Within r2SCAN+rVV10, NbPtSe5 in Cmcm is found to have a formation energy of -0.62 eV per atom.
ZrTi6Mo2 in P-3m1 was studied in r²SCAN, where its magnetic moment equals 0.19 μB per atom.